Calculations on Ba₅Pt₂O₉ (P321, trigonal) with r²SCAN yield a density-of-states mass of conduction electrons of 7.6 m₀, an effective density of states in the conduction band at 300 K of 5.2e+20 cm^-3, an energy difference between the first and second conduction bands of 0.00 eV, a m_h of 6.6 m₀, a hole DOS effective mass of 7.3 m₀ and a N_v at 300 K of 4.9e+20 cm^-3.